crystal	symmetry	case	functional	remark	result
rock-salt LuS	Fm-3m	(001) surface, 21.2 Å film	DFT-PBE	doubtful: the k-mesh, or the interpolation on it, may be too coarse	near-Fermi-level density of states (DOS, window half-width ≈ 0.2 eV) 0.379 states/eV per atom
BiVP2Br2	Pm	-	DFT-r2SCAN	doubtful	near-Fermi-level density of states (DOS, window half-width ≈ 0.2 eV) 0.309 states/eV per atom; spin polarisation near the Fermi level 42.35 %
Cu3Au-type TiPt3(111) surface	-	t_film = 9.0 Å	DFT (LDA)	-	near-Fermi-level density of states (DOS, window half-width ≈ 0.2 eV) 0.497 states/eV per atom
Ca3Cu2O4Cl2(101) surface	I4/mmm	t_film = 7.6 Å	DFT (LDA)	-	near-Fermi-level density of states (DOS, window half-width ≈ 0.2 eV) 0.434 states/eV per atom
fluorite-type NiSi2	-	-	DFT-PBEsol	-	near-Fermi-level density of states (DOS, window half-width ≈ 0.2 eV) 0.298 states/eV per atom; average electron speed at the Fermi level 6.648 10⁵ m/s
Fe3CoPdNi(010) surface	Amm2	t_film = 3.7 Å	r2SCAN+rVV10	-	near-Fermi-level density of states (DOS, window half-width ≈ 0.2 eV) 0.742 states/eV per atom; spin polarisation near the Fermi level -59.10 %; highest spin magnetic moment among all atomic sites 3.202 μB
PbSrNb2O6(100) surface	I-42m	t_film = 11.5 Å	DFT-PBE	-	near-Fermi-level density of states (DOS, window half-width ≈ 0.2 eV) 0.360 states/eV per atom
SrAgCuSi(11-20) surface	R3m	t_film = 6.3 Å	DFT-PBEsol	-	near-Fermi-level density of states (DOS, window half-width ≈ 0.2 eV) 0.442 states/eV per atom
L12 ScIr3(111) surface	-	t_film = 9.0 Å	DFT-PBEsol	-	near-Fermi-level density of states (DOS, window half-width ≈ 0.2 eV) 1.000 states/eV per atom
W3GeSi5	Fmm2	(010) surface, 6.8 Å film	DFT (LDA)	-	near-Fermi-level density of states (DOS, window half-width ≈ 0.2 eV) 0.681 states/eV per atom
dhcp Co(0001) surface	-	t_film = 6.0 Å	AM05	-	near-Fermi-level density of states (DOS, window half-width ≈ 0.2 eV) 1.186 states/eV per atom; spin polarisation near the Fermi level -72.42 %; highest spin magnetic moment among all atomic sites 1.630 μB
TiS	-	(11-20) film, thickness ≈ 11 Å, O substituted for the outermost S	PW91	-	near-Fermi-level density of states (DOS, window half-width ≈ 0.2 eV) 0.514 states/eV per atom
Zn3Ge(100) surface	I4/mmm	t_film = 8.1 Å	DFT-PBE	doubtful	near-Fermi-level density of states (DOS, window half-width ≈ 0.2 eV) 0.370 states/eV per atom
Ti5CN4	Immm	(010) surface, 6.4 Å film	DFT-PBE	-	near-Fermi-level density of states (DOS, window half-width ≈ 0.2 eV) 0.372 states/eV per atom
dhcp Pd(0001) surface	-	t_film = 4.5 Å	DFT-PBEsol	-	near-Fermi-level density of states (DOS, window half-width ≈ 0.2 eV) 2.353 states/eV per atom
FeIrAl2(110) surface	Fm-3m	t_film = 8.3 Å	DFT-PBEsol	-	near-Fermi-level density of states (DOS, window half-width ≈ 0.2 eV) 0.914 states/eV per atom; spin polarisation near the Fermi level -44.79 %; highest spin magnetic moment among all atomic sites 2.149 μB
GeBiTe2(110) surface	P2/m	t_film = 9.2 Å	DFT-PBEsol	doubtful	near-Fermi-level density of states (DOS, window half-width ≈ 0.2 eV) 0.575 states/eV per atom
AlB2-type LuSi2	-	-	DFT-PBE	-	near-Fermi-level density of states (DOS, window half-width ≈ 0.2 eV) 0.550 states/eV per atom; average electron speed at the Fermi level 6.943 10⁵ m/s
Ta5VC6(100) surface	C2/m	t_film = 19.8 Å	DFT-r2SCAN	-	near-Fermi-level density of states (DOS, window half-width ≈ 0.2 eV) 0.293 states/eV per atom
Bi2Te3-type In2Te3	-	sheet, thickness of 2 layers	DFT (LDA)	-	near-Fermi-level density of states (DOS, window half-width ≈ 0.2 eV) 0.371 states/eV per atom
CoCu(10-10) surface	P-3m1	t_film = 8.7 Å	RPBE	-	near-Fermi-level density of states (DOS, window half-width ≈ 0.2 eV) 0.688 states/eV per atom; spin polarisation near the Fermi level -51.82 %; highest spin magnetic moment among all atomic sites 1.812 μB
ordered Na0.5Li0.5Ga4(010) surface	C2/m	t_film = 6.3 Å	r2SCAN+D3(BJ)-ATM	doubtful	near-Fermi-level density of states (DOS, window half-width ≈ 0.2 eV) 0.361 states/eV per atom
Ta2CuAl	Pmmm	-	DFT (LDA)	-	near-Fermi-level density of states (DOS, window half-width ≈ 0.2 eV) 0.544 states/eV per atom; average electron speed at the Fermi level 3.819 10⁵ m/s
Pt2Sn3(0001) surface	P6_3/mmc	t_film = 19.5 Å	DFT-PBE	-	near-Fermi-level density of states (DOS, window half-width ≈ 0.2 eV) 0.400 states/eV per atom
TiTaGe2Si2	C2	(100) surface, 6.4 Å film	DFT-r2SCAN	-	near-Fermi-level density of states (DOS, window half-width ≈ 0.2 eV) 0.505 states/eV per atom
IrCoNiSi6(11-20) surface	P3m1	t_film = 3.9 Å	DFT-PBEsol	-	near-Fermi-level density of states (DOS, window half-width ≈ 0.2 eV) 0.434 states/eV per atom
CuSe2	Pa-3	(001) surface, 6.0 Å film	DFT (LDA)	-	near-Fermi-level density of states (DOS, window half-width ≈ 0.2 eV) 0.832 states/eV per atom
Zr2VN3(10-10) surface	P-3m1	t_film = 10.9 Å	DFT-PBE	doubtful	near-Fermi-level density of states (DOS, window half-width ≈ 0.2 eV) 0.446 states/eV per atom
B20 NiSi	P213	(001) surface, 4.5 Å film	DFT (LDA)	-	near-Fermi-level density of states (DOS, window half-width ≈ 0.2 eV) 0.393 states/eV per atom
ordered Hg0.5Cd0.5(11-20) surface	R-3m	t_film = 7.1 Å	DFT-PBE	-	near-Fermi-level density of states (DOS, window half-width ≈ 0.2 eV) 0.308 states/eV per atom
bcc Fe(111) surface	Im-3m	t_film = 6.6 Å	DFT-PBEsol	-	near-Fermi-level density of states (DOS, window half-width ≈ 0.2 eV) 1.139 states/eV per atom; spin polarisation near the Fermi level -25.30 %; highest spin magnetic moment among all atomic sites 2.883 μB
AuAg(10-10) surface	R-3m	t_film = 5.1 Å	DFT-PBE	-	near-Fermi-level density of states (DOS, window half-width ≈ 0.2 eV) 0.320 states/eV per atom